## Hf(OH)<sub>3</sub>–OTi(OH)<sub>3</sub> in aqueous solution, before the bond indicated by the dash is attacked
B3LYP-D4/C-PCM results
length of the Hf–O bond to the leaving group: 1.998 angstrom

## first transition state in the aqueous cleavage of the Hf-O bond of Hf(OH)3-OAl(OH)2(H2O) (a cluster model of doped or mixed HfO2) by H2O2 (keeping its O-O bond), 3 further explicit waters, etchant at 1 mol/L, a path on which the metal first binds the new group; at this point: Hf-O forms
B3LYP-D4/C-PCM results
length of the Hf–O bond to the leaving group: 2.173 angstrom
imaginary frequency magnitude: 99 1/cm
internuclear distance of the nascent Hf–O bond: 3.496 angstrom
angle between the forming bond and the leaving-group bond: 79 °

## intermediate of the gas-phase reaction HfI4 + HOSiH2OSiH2OH → Hf(OSiH2OSiH2OH)I3 + HI, singlet, whose only reacting bonds are the old Hf-I and the old H-O and the new Hf-O and the new H-O; path: proton relay through the neighboring OH; second reactant: a molecular model of a pair of neighbouring silanols; surface modeled: silica
ωB97X-D3(BJ) results
r(Hf–O) for the bond made in the reaction: 1.92 angstrom
MBO(Hf–O) for the bond formed during the reaction: 1.05
r(H–I) for the bond made in the reaction: 2.15 angstrom
MBO(H–I) for the bond formed during the reaction: 0.35
r(H–O) for the bond made in the reaction: 1.02 angstrom
MBO(H–O) for the bond formed during the reaction: 0.78

## gaseous Hf(OiPr)4
PBE0-D3(BJ) results
Hf-O bond distance, center to ligand: 1.918 angstrom
q(Hf) of the central atom, IAO: 1.54 e
QTAIM charge on the central Hf: 2.68 e

## second transition state in the aqueous cleavage of the Hf-O bond of Hf(OH)3-OTi(OH)3 (a cluster model of doped or mixed HfO2) by HF2⁻, 3 further explicit waters, etchant at 1 mol/L, a path on which the metal first binds the new group; at this point: Hf-F forms
B3LYP-D4/C-PCM results
length of the Hf–O bond to the leaving group: 2.049 angstrom
imaginary frequency magnitude: 104 1/cm
internuclear distance of the nascent Hf–F bond: 3.079 angstrom
angle between the forming bond and the leaving-group bond: 77 °

## product complex of the gas-phase reaction Hf(CH3O)3Cp + C6H5OH → Hf(OC6H5)(CH3O)2Cp + CH3OH, singlet; second reactant: a molecular model of a phenolic hydroxyl; surface modeled: an oxidised carbon mask, or a resist
ωB97X-D3(BJ) results
Hf–O distance (bond broken in the reaction): 2.35 angstrom
Mayer bond index of the Hf-O bond that the reaction cleaves: 0.34
H–O distance (bond broken in the reaction): 3.47 angstrom
Mayer bond index of the H-O bond that the reaction cleaves: 0.00
r(Hf–O) for the bond made in the reaction: 2.02 angstrom
MBO(Hf–O) for the bond formed during the reaction: 0.85

## first transition state in the aqueous cleavage of the Hf-O bond of Hf(OH)3-OZr(OH)3 (a cluster model of doped or mixed HfO2) by F⁻, 3 further explicit waters, etchant at 1 mol/L, a path on which the metal first binds the new group; at this point: Hf-F forms
B3LYP-D4/C-PCM results
length of the Hf–O bond to the leaving group: 2.019 angstrom
imaginary frequency magnitude: 118 1/cm
internuclear distance of the nascent Hf–F bond: 3.046 angstrom
angle between the forming bond and the leaving-group bond: 75 °

## third intermediate in the aqueous cleavage of the Hf-O bond of Hf(OH)3-OSi(OH)3 (a cluster model of a silicate of Hf) by HF2⁻, 3 further explicit waters, etchant at 1 mol/L, a path on which the metal first binds the new group; at this point: with the bond whole and a new group other than water on the metal
B3LYP-D4/C-PCM results
length of the Hf–O bond to the leaving group: 2.362 angstrom